Calculated properties

When CeP5 [P21/m] is calculated with DFT-r2SCAN, the net spin moment is 0.00 μB per atom.